{"compound": "SiGeS₄", "space_group": "Pccm", "system": "SL with (m, n) = (1, 1)", "method": "PBE+D3(BJ)", "conduction-band effective mass [mₑ]": 0.79}
{"compound": "Al₂SbAs", "space_group": "P4̄m2", "system": "SL with (m, n) = (2, 2)", "method": "PBE", "conduction-band effective mass [mₑ]": 0.10}
{"compound": "Sn₂Ge₂SSe₃", "space_group": "Pm", "system": "SL with (m, n) = (2, 2)", "method": "LDA", "conduction-band effective mass [mₑ]": 0.30}
{"compound": "ScInO₃", "space_group": "P6₃/mmc", "method": "PBEsol", "conduction-band effective mass [mₑ]": 0.29}
{"compound": "LaYAl₂O₆", "space_group": "R32", "system": "SL with (m, n) = (1, 1)", "method": "BLYP", "conduction-band effective mass [mₑ]": 1.50}
{"compound": "InAlO3", "space_group": "Cm", "method": "r2SCAN", "conduction-band effective mass [mₑ]": 0.30}
{"compound": "ZrSnSSe₃", "space_group": "P3m1", "system": "SL with (m, n) = (1, 1)", "method": "PBE+D3(BJ)", "conduction-band effective mass [mₑ]": 0.41}
{"compound": "Zr₂SnSiO₈", "space_group": "I4̄m2", "method": "r2SCAN", "conduction-band effective mass [mₑ]": 0.76}
{"compound": "K₂SeBr₃Cl₃", "space_group": "R3̄m", "system": "SL with (m, n) = (2, 2)", "method": "SCAN", "remark": "doubtful", "conduction-band effective mass [mₑ]": 0.47}
{"compound": "ideal β-cristobalite germanium oxide", "space_group": "Fd3̄m", "method": "PBEsol", "conduction-band effective mass [mₑ]": 0.33}
{"compound": "tungsten sulfide selenide (WSeS)", "space_group": "P6̄m2", "system": "SL with (m, n) = (4, 4)", "method": "PBE+D3(BJ)", "conduction-band effective mass [mₑ]": 0.56}
{"compound": "NaLiTeSe", "space_group": "P3m1", "system": "SL with (m, n) = (2, 2)", "method": "r2SCAN", "conduction-band effective mass [mₑ]": 0.26}
{"compound": "GaAlAs₂", "space_group": "Cm", "method": "PBEsol", "conduction-band effective mass [mₑ]": 0.07}
{"compound": "cubic cesium tin tribromide", "method": "r2SCAN", "conduction-band effective mass [mₑ]": 0.14}
{"compound": "BaSrZrSnO₆", "space_group": "P4/mmm", "system": "SL with (m, n) = (2, 2)", "method": "PBEsol", "conduction-band effective mass [mₑ]": 0.34}
{"compound": "SbAsS2I2", "space_group": "P21/m", "system": "4 + 4 superlattice", "method": "rev-vdW-DF2", "conduction-band effective mass [mₑ]": 0.29}
{"compound": "MoTeSe", "space_group": "P6₃mc", "method": "r2SCAN+rVV10", "conduction-band effective mass [mₑ]": 0.54}
{"compound": "BaSrZr₂O₆", "space_group": "Fm3̄m", "method": "PBEsol", "conduction-band effective mass [mₑ]": 0.48}
{"compound": "ZrHfO4", "space_group": "Cmmm", "method": "mBJ", "conduction-band effective mass [mₑ]": 0.95}
{"compound": "lead dibromide (PbBr₂)", "space_group": "P4₂/mnm", "method": "LDA (VWN)", "remark": "doubtful", "conduction-band effective mass [mₑ]": 0.48}
{"compound": "AlInB₂N₄", "space_group": "P3m1", "system": "SL with (m, n) = (1, 1)", "method": "PBEsol", "conduction-band effective mass [mₑ]": 0.48}
{"compound": "Ba₂TeSe", "space_group": "P4/mmm", "system": "SL with (m, n) = (1, 1)", "method": "PBEsol", "remark": "doubtful", "conduction-band effective mass [mₑ]": 0.34}
{"compound": "AlGaPAs", "space_group": "P4̄m2", "system": "SL with (m, n) = (4, 4)", "method": "PBEsol", "conduction-band effective mass [mₑ]": 0.32}
{"compound": "HfZrSn2S4Se4", "space_group": "P3m1", "system": "2 + 2 superlattice", "method": "rev-vdW-DF2", "conduction-band effective mass [mₑ]": 0.59}
{"compound": "In2AlGaSSe3", "space_group": "P3m1", "system": "1 + 1 superlattice", "method": "PBE+D3(BJ)", "conduction-band effective mass [mₑ]": 0.14}
{"compound": "Mg4S2TeSe", "space_group": "R3m", "system": "2 + 2 superlattice", "method": "PBEsol+D3", "conduction-band effective mass [mₑ]": 0.22}
{"compound": "YLuO₃", "space_group": "P3̄m1", "system": "SL with (m, n) = (2, 2)", "method": "PBE", "remark": "doubtful", "conduction-band effective mass [mₑ]": 0.47}
{"compound": "ScInB₂N₄", "space_group": "P3m1", "system": "SL with (m, n) = (2, 2)", "method": "PBEsol", "conduction-band effective mass [mₑ]": 0.52}
{"compound": "cubic BaTiO3", "space_group": "Pm-3m", "method": "PBEsol", "conduction-band effective mass [mₑ]": 0.56, "experimental value": "BaTiO3 (phase not stated): electron mass = 10 m_e (smallest effective mass, slightly oxygen-deficient)"}
{"compound": "CuAu-ordered Ga₂AsP", "method": "PBE", "conduction-band effective mass [mₑ]": 0.05}
{"compound": "Pb₃CdSe₂S₂", "space_group": "R3m", "system": "SL with (m, n) = (2, 2)", "method": "PBEsol", "conduction-band effective mass [mₑ]": 0.14}
{"compound": "As₂SSeI₂", "space_group": "Pmn2₁", "method": "mBJ", "conduction-band effective mass [mₑ]": 0.29}